Q: What does r2SCAN-D4//rev-vdW-DF2 give for solid Ti(C5H5)2Cl2 (molecular crystal, space group P-1, 4 formula units per primitive cell, hypothetical packing copied from the Zr analogue) (remark: the same calculation in rev-vdW-DF2 missed its lab check on differences between like compounds)?
A: The static energy of sublimation ΔE_sub, phonons and molecular vibrations excluded is 104.3 kJ mol⁻¹, the latent heat of sublimation at 298 K is 99.2 kJ mol⁻¹ and the dispersion component (D4) of the static energy of sublimation is 51.6 kJ mol⁻¹.

Q: What does r2SCAN+rVV10 give for a single Mo adatom on Cu(111) with Mg in a quarter of its top layer (remark: the added element's arrangement is assumed)?
A: The minimum adatom–Cu distance at the TS of the lowest-barrier hop is 2.43 angstrom, the height above the topmost atom of the clean surface at the saddle point of the lowest-barrier hop is 1.57 angstrom, the Bader charge at the saddle point of the lowest-barrier hop is -0.04 e and the adatom local spin magnetic moment, magnitude, by Hirshfeld analysis at the saddle of the minimum-barrier hop is 4.35 Bohr magnetons.

Task: estimate the HSE06 on r2SCAN+rVV10 geometries result for scandium-doped wurtzite GaN (25% of cation sites) (ε = +2% (biaxial), (0001) film, Ga36Sc12N48 SQS supercell, collective wurtzite-to-wurtzite inversion via the layered-hexagonal geometry) (remark: not checked against measurements).
Answer: polarization switching barrier 293.0 meV per formula unit

Q: What does HSE06 give for a Co_i center in monoclinic HfO2 (P21/c) (ground-state configuration along the migration path) (remark: a rival form or path lies close; the supercell may bias an open shell's anisotropy; not checked against measurements)?
A: The algebraically smallest eigenvalue of P_ij, the elastic dipole tensor, in the 0 charge state (positive if the crystal expands) is 3.0 eV, the intermediate eigenvalue of the elastic dipole tensor in charge state 0 (positive for lattice expansion) is 6.0 eV and the P_1 in the 0 charge state (elastic dipole principal values ordered P_1 ≥ P_2 ≥ P_3, positive for dilatation of the crystal) is 14.8 eV.

Q: What does ωB97M-V//ωB97X-D3(BJ) give for anion fragmentation (CH2NH2⁻ → NH2 + CH2⁻, gas phase) (parent molecule: aminomethyl radical) (remark: not checked against measurements; the ion is at best metastable)?
A: The E_diss at 0 K is 3.20 eV.

Task: estimate the scalar-relativistic Hartree-Fock result for an isolated neutral Na–S atom pair (most stable electronic state found, E = 0 for the dissociated atoms) (remark: not checked against measurements).
Answer: pair potential V(r) at r = 0.9 Å 64.61 eV, pair potential V(r) at r = 1 Å 43.23 eV, pair potential V(r) at r = 1.1 Å 30.11 eV, pair potential V(r) at r = 1.2 Å 21.60 eV, pair potential V(r) at r = 1.3 Å 15.65 eV and pair potential V(r) at r = 1.4 Å 11.13 eV

Q: What does optB88-vdW//r2SCAN+rVV10 give for the reaction Ru(PhEt)(Et-chd·H)* + H2 → RuH(PhEt)* + Et-chd·H2 on Cu2O(100) with 5.6 bridging OH per nm² (a model of copper's native oxide), carrying the product of O-H* + Ru(PhEt)(Et-chd) → O-Ru(PhEt)(Et-chd·H)* (in-plane cell area 1.43 nm²) (remark: not checked against measurements)?
A: The ΔE_rxn (separated reactants → separated products) is -0.63 eV.

Task: estimate the PBEsol on HSE06 geometries result for C on Al's site next to a vacancy of Al in α-Al2O3 (R-3c) (charge +2, spin 2, about C1 symmetry, nucleus: O with 4 Al at 1.86 to 2.06 Å, 2.41 Å from the atom with the most spin) (remark: the ground state is unsure).
Answer: ¹⁷O isotropic hyperfine coupling constant -4.28 MHz, axial component of the ¹⁷O hyperfine tensor, (A∥ − A_iso)/2 -7.46 MHz, quadrupolar coupling constant χ of oxygen-17 -1.33 MHz and N↑ − N↓ in the atom's Voronoi cell 0.194 electrons